DFT results

formula; symmetry; system; functional; remark; result
scandium-doped wurtzite GaN (29.2% of cation sites); -; fully relaxed, one Ga34Sc14N48 SQS, lowest unconstrained polarization switching pathway found for 48 f.u.; HSE06 on r2SCAN+rVV10 geometries; not checked against measurements; barrier height for polarization switching 80.7 meV per formula unit
CsCl-type IrGa; Pm-3m, #221; cell and coordinates from the r²SCAN meta-GGA; r2SCAN + Boltzmann transport with a constant mean free path; "this method missed its lab check; the mean Hall coefficient's sign depends on the scattering that is assumed; the bands' parts of the mean Hall coefficient nearly cancel, so unequal scattering could change even its sign"; ordinary low-field Hall coefficient RH at 295 K (negative for electrons) -1.03 ×10⁻¹⁰ m³/C
intermediate species in the vapor-phase ligand exchange of CoCl2 with AlH3 producing CoHCl and AlH2Cl; -; quartet, with both the old and the new bonds; r2SCAN-D4//ωB97X-D3(BJ); not checked against measurements; H(298 K) − ΣH(free reactants, 298 K) -153.0 kJ mol⁻¹
formation of iPr-amd* and SiI* from SiIN(C(CH3)(NCH(CH3)2))(CH(CH3)2)* on the NiSi2(111) surface terminated by Si atoms; -; iPr-amd: N,N'-diisopropylacetamidinate; r2SCAN+rVV10//rev-vdW-DF2; not checked against measurements; reaction energy relative to isolated adsorbed species, without coadsorbate interactions -0.06 eV
the reaction CCH2CH2CHCCH2CHC* → CCH2CH2CCCH2CHC* + H* on Ir(211); -; -; RPBE//rev-vdW-DF2; -; reaction barrier measured from the adsorbed reactant 1.49 eV
SiMe3(NEt2) adsorbed on 4H-SiC(0001), with one OH on each top Si atom; -; not dissociated, surface concentration 1.02E14 cm-2; rev-vdW-DF2//r2SCAN+rVV10; "not checked against measurements; an idealized termination"; electronic adsorption energy ΔE_ads, exothermic negative -0.51 eV
alpha-cristobalite SiO2 (101) surface carrying 4.9 × 10¹⁴ single silanols/cm²; -; band of the antisymmetric Si-O stretch of O bonded to two Si (one mode per cell) at the reacting site after the step O-H* + SiMe3Cl → O-SiMe2Cl* + CH4, supercell cross-section 1.6 nm²; r2SCAN+rVV10; "not checked against measurements; the product may have lower forms"; absolute IR intensity A per cell (E-field perpendicular to the surface) 330 km/mol
the reaction 6 Ir(s) + Si2H6(g) → 2 Ir3Si(s) + 3 H2(g); -; -; RPBE//rev-vdW-DF2; not checked against measurements; "reaction energy without zero-point or thermal corrections -3.05 eV; reaction free energy at 200 °C with each gas at 1 bar -4.04 eV; reaction free energy at 300 °C with each gas at 1 bar -4.22 eV; reaction free energy at 400 °C with each gas at 1 bar -4.41 eV"
gaseous ScCl2(NiPr2); -; -; PBE0-D3(BJ); -; "electric dipole moment 4.59 D; HOMO level -6.57 eV; calculated HOMO–LUMO gap 4.94 eV; zero-point vibrational energy 514.4 kJ mol⁻¹; standard entropy S° at 298 K 507 J/(mol K); calculated harmonic wavenumber of the strongest IR absorption band 451 1/cm"
gas-phase ion-pair formation e⁻ + AsH2(OtBu) → AsH2⁻ + OtBu⁺ (rearranged) + e⁻; -; -; r2SCAN-D4//ωB97X-D3(BJ); not checked against measurements; 0 K thermochemical limit for the reaction 7.35 eV
amorphous InGaZnO4; -; O atom (bonded to 1 In, 2 Ga and 1 Zn at 1.88 to 2.14 Å), defect-free, quenched sample 8; r2SCAN with semicore states; "such values missed their lab check; a learned potential made the glass"; ¹⁷O quadrupole coupling C_Q (eQV_zz/h) -2.00 MHz
hydroxylated β-Ga2O3(010), with 5.8 terminal OH and 5.8 bridging OH per nm², after replacing 8.7 OH per nm² by Cl; -; 1.37 nm² cell; r2SCAN+rVV10; a rebuilt layer, which a real surface needn't reach; "Bader charge state (average net charge) of newly added Cl attached to 1 Ga -0.58 e; ⟨d(Cl–Ga)⟩ for added Cl bonded to 1 Ga 2.142 Å"